DFT results

We ran r2SCAN on HSE06 geometries on Co at a substitutional site in diamond (carbon) (charge state -2, total spin 3/2, approximate point group Td (-43m)) and found that its total spin population on the C atoms is 1.19 electrons and its total spin population on the Co atoms is 1.80 electrons. When a P atom occupying a Si lattice site paired with a Si-site vacancy in 3C-silicon carbide (3C phase, 0 charge state, spin-3/2 state, near-Cs symmetry) is calculated with r2SCAN on HSE06 geometries, the total spin population on the C atoms is 2.90 electrons, the total spin population on the P atoms is 0.01 electrons and the total spin population on the Si atoms is 0.10 electrons.